{"compound": "Si(100)-2×1 with the dangling bond of every dimer atom saturated by one F", "system": "etch step (*Si)2(*SiF)Si• + NF3(g) → (*Si)2(*SiF)SiF + NF2(g) (the dangling bond taking F from NF3), A_cell = 1.18 nm²", "method": "HSE06-D3(BJ)//r2SCAN+rVV10", "remark": "not checked against measurements", "pre-reaction adsorption energy (negative = favorable) [eV]": -0.13, "E(separated products) − E(separated reactants) [eV]": -3.09, "energy of reaction from infinitely separated reactants to surface-bound products prior to desorption [eV]": -3.19, "desorption energy of the gas-phase product [eV]": 0.10}
{"compound": "Si0.5Ge0.5(100), with OH on each dimer's Si and H on its Ge, on alternate sides of the row", "system": "etch step (*Ge)(*GeH)(*Si)Si(OH) + HF(g) → (*Ge)(*GeH)(*Si)SiF + H2O(g) (HF replacing OH), at the Si that starts bonded to O at 1.66, Si at 2.36, Ge at 2.40 and Ge at 2.47 Å, whose 1.66 Å bond breaks, 1.22 nm² cell", "method": "HSE06-D3(BJ)//r2SCAN+rVV10 with a CCSD(T) cluster correction", "remark": "not checked against measurements; one random arrangement of the alloy", "pre-reaction adsorption energy (negative = favorable) [eV]": -0.59, "E(separated products) − E(separated reactants) [eV]": -0.38, "energy of reaction from infinitely separated reactants to surface-bound products prior to desorption [eV]": -0.66, "desorption energy of the gas-phase product [eV]": 0.28}
{"compound": "Si(001)-(2×1) with H on the surrounding sites and one subsurface C atom right under the reaction site", "system": "reaction SiH2Cl2(g) → SiH2Cl* + Cl* (dissociative adsorption) at the two atoms of one dimer (bare Si and bare Si), in-plane supercell area 2.36 nm²", "method": "RPBE//r2SCAN+rVV10", "remark": "not checked against measurements", "adsorption energy prior to reaction, negative for binding [eV]": 0.15, "E(product) − E(separated reactants) [eV]": -1.67}
{"compound": "α-cristobalite SiO2(101) with a single-silanol density of 4.9 nm⁻²", "system": "reaction O-SiH3* + H → O-SiH2* + H2 (hydrogen abstraction by a radical; following O-H* + SiH3(NiPr2) → O-SiH3* + HNiPr2; the grafted Si is bonded to one O of the surface), A_cell = 1.63 nm²", "method": "HSE06-D3(BJ)//r2SCAN+rVV10 with a CCSD(T) cluster correction", "remark": "not checked against measurements; no other adsorption site was searched", "adsorption energy prior to reaction (negative values indicate binding) [eV]": -0.03}
{"compound": "fluorinated (-111) surface of monoclinic HfO2 with 18.3 F atoms per nm²", "system": "ligand transfer F* + AlCl3 → Cl* + AlFCl2, which hands Cl to a top Hf atom (originally bonded to 5 F and 3 O), 1.31 nm² slab cell", "method": "ωB97M-V//r2SCAN+rVV10", "remark": "not checked against measurements; the starting site has a lower form; the surface is metastable, as it has a lower form", "pre-reaction adsorption energy, negative for a bound state [eV]": -1.46}
{"compound": "hydrogen-terminated Ge(110) surface", "system": "reaction GeCl2(g) + H* → GeHCl2* (insertion in a surface bond) at a surface Ge atom, in-plane supercell area 1.36 nm²", "method": "ωB97M-V//r2SCAN+rVV10", "remark": "not checked against measurements", "adsorption energy prior to reaction, negative for binding [eV]": -0.48, "E(product) − E(separated reactants) [eV]": -1.00}
{"compound": "β-Si3N4(0001) with 6.0 NH2 and 6.0 NH per nm²", "system": "etch step (*N)2(*NH)Si(NH2) + H2O(g) → (*N)2Si(NH2)(OH)···*NH2 (H2O adding across the Si-N back bond (to *NH)), 1.50 nm² cell", "method": "rev-vdW-DF2//r2SCAN+rVV10", "remark": "not checked against measurements", "pre-reaction adsorption energy, negative for a bound state [eV]": -0.40, "energy of the product relative to the separated reactants [eV]": 0.96}
{"compound": "fluorinated (111) facet of bixbyite In2O3 carrying 3.4 F per square nanometre", "system": "ligand transfer F* + SiHCl(CH3)2 → H* + SiFCl(CH3)2, which hands H to a top In atom (originally bonded to 3 O and 3 F), 1.78 nm² slab cell", "method": "r2SCAN+rVV10", "remark": "not checked against measurements", "pre-reaction adsorption energy, negative for a bound state [eV]": -0.53, "E_rxn, isolated reactants to isolated products [eV]": 0.19, "energy change from the separated reactants to the products as adsorbed, desorption not included [eV]": -0.47, "product desorption energy [eV]": 0.67}